Compound, Case, Functional, Lattice parameter along the a axis [Å], Unit cell dimension c [Å], "Doped-site bond distance d_avg, averaged over the 6 nearest neighbours [Å]", Relative change in mean atomic volume [%]
benitoite-type BaSi4O9, "indium at the silicon position (6-fold site), 1 in 8", r2SCAN meta-GGA, 6.670, 9.759, 2.129, 9.116